First-principles data

Q: What does DD-PBE0 give for interstitial O in amorphous In-Zn oxide (In:Zn = 5:1) (at a site where it rests at charge 0 as a peroxide ion, with O bonded to In at 2.31 Å, In at 2.36 Å, In at 2.42 Å, and O bonded to Zn at 2.06 Å, In at 2.20 Å, In at 2.39 Å, Fermi level at the conduction band minimum, against ½O2) (remark: a learned potential made the glass; not checked against measurements, and a related check on crystals missed; a single hole may be bound too weakly; one site in one model; a lower form of another sort isn't counted)?
A: The energy of formation for charge state -1 is 0.50 eV.